DFT results

formula	space group	functional	magnetic moment per atom [μB per atom]
ZnSe	Fm-3m	r2SCAN	0.00